First-principles data

We ran r2SCAN on HgCd₂STe₂ [No. 44] (under uniaxial strain of +0.8% in the [001] direction) and found that its theoretical direct gap E_g,dir is 0.447 eV.